Computed values

formula & space group & system & method & remark & highest-frequency Γ mode without LO–TO splitting [cm^-1] \\
\hline
SrCu2SiS3Se & P1 & -0.8% biaxial strain in the (001) plane & r2SCAN & without LO-TO splitting & 514 \\
Ti2Nb2CN3 & P4mm & - & PET-OMAD-S (machine-learned potential) & without LO-TO splitting & 631 \\